DFT-r2SCAN gives SrAgF₆ in R3̄m a plasma frequency of 1.85 eV, a rms Fermi velocity of 2.72 ×10⁵ m/s, a resistivity times mean free path of 39.5 ×10⁻¹⁶ Ω m², a lowest plasma frequency of 1.53 eV, a highest plasma frequency of 2.37 eV and a resistivity times mean free path along best axis of 25.8 ×10⁻¹⁶ Ω m². DFT-r2SCAN predicts that NiAl₃ (nickel trialuminide) in P4₂/n has a plasma frequency of 4.08 eV, a rms Fermi velocity of 5.06 ×10⁵ m/s, a resistivity times mean free path of 16.4 ×10⁻¹⁶ Ω m², a lowest plasma frequency of 3.78 eV, a highest plasma frequency of 4.22 eV and a resistivity times mean free path along best axis of 15.4 ×10⁻¹⁶ Ω m². DFT-r2SCAN gives Sr2IrPd3Ge4 in P-4m2 a plasma frequency of 4.59 eV, a rms Fermi velocity of 5.89 ×10⁵ m/s, a resistivity times mean free path of 14.3 ×10⁻¹⁶ Ω m², a lowest plasma frequency of 2.31 eV, a highest plasma frequency of 5.38 eV and a resistivity times mean free path along best axis of 10.3 ×10⁻¹⁶ Ω m². DFT-r2SCAN gives LiMg₂Pt₅ in I4/mmm a plasma frequency of 5.61 eV, a rms Fermi velocity of 5.62 ×10⁵ m/s, a resistivity times mean free path of 9.55 ×10⁻¹⁶ Ω m², a lowest plasma frequency of 5.18 eV, a highest plasma frequency of 5.82 eV and a resistivity times mean free path along best axis of 9.09 ×10⁻¹⁶ Ω m². DFT-r2SCAN predicts that Mg₇Ag in Fm3̄m has a plasma frequency of 7.40 eV, a rms Fermi velocity of 10.2 ×10⁵ m/s and a resistivity times mean free path of 9.73 ×10⁻¹⁶ Ω m². DFT-r2SCAN gives HoPtAs in P6₃/mmc a plasma frequency of 3.09 eV, a rms Fermi velocity of 5.82 ×10⁵ m/s, a resistivity times mean free path of 31.6 ×10⁻¹⁶ Ω m², a lowest plasma frequency of 2.70 eV, a highest plasma frequency of 3.74 eV and a resistivity times mean free path along best axis of 19.5 ×10⁻¹⁶ Ω m². DFT-r2SCAN gives NaClF5 in Cmcm a plasma frequency of 2.78 eV, a rms Fermi velocity of 7.24 ×10⁵ m/s, a resistivity times mean free path of 45.9 ×10⁻¹⁶ Ω m², a lowest plasma frequency of 0.03 eV, a highest plasma frequency of 4.81 eV and a resistivity times mean free path along best axis of 15.3 ×10⁻¹⁶ Ω m². DFT-r2SCAN gives PuCu₂Si₂ in I4/mmm a plasma frequency of 2.55 eV, a rms Fermi velocity of 3.51 ×10⁵ m/s, a resistivity times mean free path of 31.1 ×10⁻¹⁶ Ω m², a lowest plasma frequency of 1.69 eV, a highest plasma frequency of 2.89 eV and a resistivity times mean free path along best axis of 25.4 ×10⁻¹⁶ Ω m². DFT-r2SCAN gives SmCoGa4 in Cmcm a plasma frequency of 4.39 eV, a rms Fermi velocity of 6.23 ×10⁵ m/s, a resistivity times mean free path of 16.9 ×10⁻¹⁶ Ω m², a lowest plasma frequency of 2.72 eV, a highest plasma frequency of 5.49 eV and a resistivity times mean free path along best axis of 10.3 ×10⁻¹⁶ Ω m². DFT-r2SCAN gives La₂Cu₄ZnSn in P3̄m1 a plasma frequency of 3.87 eV, a rms Fermi velocity of 4.13 ×10⁵ m/s, a resistivity times mean free path of 15.8 ×10⁻¹⁶ Ω m², a lowest plasma frequency of 2.63 eV, a highest plasma frequency of 4.36 eV and a resistivity times mean free path along best axis of 13.1 ×10⁻¹⁶ Ω m². DFT-r2SCAN gives Ti₂AuSn in P4/mmm a plasma frequency of 3.14 eV, a rms Fermi velocity of 4.55 ×10⁵ m/s, a resistivity times mean free path of 24.7 ×10⁻¹⁶ Ω m², a lowest plasma frequency of 1.23 eV, a highest plasma frequency of 3.75 eV and a resistivity times mean free path along best axis of 18.0 ×10⁻¹⁶ Ω m². r²SCAN+rVV10 predicts that In2Bi3 in P1 has a plasma frequency of 3.93 eV, a rms Fermi velocity of 6.25 ×10⁵ m/s, a resistivity times mean free path of 21.5 ×10⁻¹⁶ Ω m², a lowest plasma frequency of 3.53 eV, a highest plasma frequency of 4.50 eV and a resistivity times mean free path along best axis of 17.3 ×10⁻¹⁶ Ω m².